Calculated properties

Compound; Symmetry; Case; Theory; Remark; Result
Bi2Sb2SSe5; #12; -; PBE+D3(BJ); -; E_f -0.35 eV per atom
SnGe3; P3m1; (11-20) surface, 6.3 Å film, hydrogen-capped; DFT-PBE; -; EA 3.32 eV
(101) ThCr2Si2-type LaCo2P2 surface; -; thickness t = 3.5 Å; DFT-PBEsol; -; "avg. NN distance rNN 2.295 Å; extent of the slab's atomic coordinates along the surface normal 2.361 Å; minimum interatomic distance 2.132 Å"
vacancy-ordered double perovskite Rb2SnBr6; Fm-3m; (111) surface, 18.4 Å film; DFT-PBE; doubtful: it includes the strain energy of another functional's geometry; surface energy σ 0.04 J m⁻²
ZrSnS2Te2; #156; Ta substitutional on Zr (Ta_Zr), 1-in-4 replacement; DFT-PBEsol; doubtful: it includes the strain energy of another functional's geometry; substitution energy 2.13 eV
InGaAl2O6; #146; neutral In on the Al site (In_Al) (site 2 of 2), 40-atom cell, μi = μi(pure element); DFT-r2SCAN; -; formation enthalpy 4.52 eV
InAlO3; #161; -; revPBE+D3(BJ); -; conduction-band effective mass 0.31 m0
(11-20) Mg2AsI surface; #156; thickness t = 4.1 Å; HSE06@PBE; -; calculated band gap Eg 2.10 eV
Mo3IrCuAl3; #156; neutral Ir on the Cu site (Ir_Cu), 32-atom cell, μi = μi(pure element); PET-OMat-S (machine-learned potential); -; formation enthalpy -2.09 eV
milotaite (PdSbSe); -; S substitutional on Se (S_Se), 1-in-8 replacement; DFT-PBEsol; -; "a-axis lattice constant 6.295 Å; average of the 4 shortest interatomic distances from the doping site 2.546 Å; change in average atomic volume -0.797 %"
Co2NiCl5Br; #8; -; DFT-PBEsol; -; net spin moment 0.89 μB per atom
(100) In3PAsSb surface; #44; thickness t = 8.9 Å; DFT-PBEsol; -; valence band maximum below the vacuum level 4.72 eV